With GGA-PBEsol, we obtain for Hf2Ta3MoC6 (space group P-3m1, trigonal) an average volume per atom of 11 A^3/atom.
With r2SCAN meta-GGA, we obtain for Na2RhO2F (space group P-3m1, trigonal) (remark: doubtful) a harmonic mean of the directional hole effective masses of 8.533 mₑ.
With EAM (force field), we obtain for Zr2Co2NiPd (space group C2/m) a bulk modulus B of 166 GPa.
Calculations on Li2HgBr4 (space group I-42m) (at 0.5 GPa) with PBEsol+D3(BJ) yield a frequency of the lowest Γ-point optical mode (negative values denote imaginary frequencies) of 41.36 cm⁻¹, an ε_∞ (isotropic average) of 4.043, a static refractive index n(0) averaged over directions of 2.011 and an optical birefringence (extraordinary minus ordinary) of -0.059.